Ag2Cr2TiSe6 (space group P-31m), (10-10) surface, 10.8 Å film / MACE-MPA-0 (machine-learned potential) / surface energy: 0.35 J/m²
(10-10)-oriented CuGaU surface (space group P6$_{3}$/mmc), 4.0 Å film / r2SCAN (remark: doubtful: it includes the strain energy of another functional's geometry) / surface energy: 1.53 J/m²
RuCoNi2 (space group P-6m2), (11-20) surface, 5.1 Å film / PET-OMat-S (machine-learned potential) / surface energy: 2.43 J/m²
Y3Sb2S (space group P-3m1), (10-10) surface, 10.8 Å film / HSE03 (remark: doubtful: it includes the strain energy of another functional's geometry) / surface energy: 1.39 J/m²
(110)-oriented IrRu$_{2}$Si$_{3}$ surface (space group P4/mmm), 6.3 Å film / HSE06 (remark: doubtful: it includes the strain energy of another functional's geometry) / surface energy: 1.23 J/m²
(100)-oriented CoTi$_{2}$ surface (space group I4/mmm), 11.8 Å film / SevenNet-l3i5 (machine-learned potential) / surface energy: 2.12 J/m²
(010)-oriented alpha-lead(IV) oxide surface, 8.9 Å film / LDA (remark: doubtful: it includes the strain energy of another functional's geometry) / surface energy: 1.33 J/m²
(0001)-oriented Co$_{3}$Rh surface (space group P6$_{3}$/mmc), 6.1 Å film / r2SCAN / surface energy: 2.17 J/m²
(010)-oriented B$_{2}$CaIr$_{2}$ surface (space group Fddd), 4.6 Å film / HSE06 (remark: doubtful: it includes the strain energy of another functional's geometry) / surface energy: 1.99 J/m²
In2GaPSb2 (space group I-4m2), (100) surface, 10.9 Å film / PBEsol / surface energy: 0.51 J/m²
Ti2V4W3 (space group P-3m1), (10-11) surface, 10.2 Å film / r2SCAN (remark: doubtful: the cells may be in different spin or electronic states, so their differences needn't come from the stated change) / surface energy: 2.53 J/m²
CdO (cadmium(II) oxide) (space group I4/m), (101)-oriented surface, 10.4 Å film / HISS (remark: doubtful: it includes the strain energy of another functional's geometry) / surface energy: 0.57 J/m²; vs experiment: CdO (Fm-3m): mean surface energy = 0.5 J/m² (rough surface enthalpy from heat of dissolution of powder, heat of solution calorimetry)
(100)-oriented Cu$_{8}$P surface (space group I4/mmm), 11.3 Å film / r²SCAN+D3(BJ) / surface energy: 2.14 J/m²
(11-20)-oriented Hf$_{2}$N$_{4}$NbZr surface (space group P-6m2), 7.7 Å film / r²SCAN+SOC (remark: doubtful: it includes the strain energy of another functional's geometry) / surface energy: 2.46 J/m²
ScZrSi (space group P4/nmm), (100) surface, 4.0 Å film / PBEsol / surface energy: 1.61 J/m²
YbTaO$_{4}$ (ytterbium tantalate) (space group P2/c), (010)-oriented surface, 16.0 Å film / SevenNet-0+D3(BJ) (machine-learned potential) / surface energy: 0.77 J/m²